| Formula | System | Functional | Remark | Reaction energy (from the separated reactants to the adsorbed products) [eV] |
|---|---|---|---|---|
| bare Ru(0001) slab | reaction Ru(EtCp)(NC4H4) → Ru(EtCp)* + NC4H4* (Ru(EtCp)(NC4H4) = (ethylcyclopentadienyl)(pyrrolyl)ruthenium) at a full inhibitor layer of (dimethylamino)trimethylsilane (bound by SiMe3(NMe2) → SiC5H14N* + ½ H2; 1.9 per nm²), in-plane cell area 1.57 nm² | r2SCAN+rVV10 | not checked against measurements; the inhibitors move aside, over an unknown barrier | -0.66 |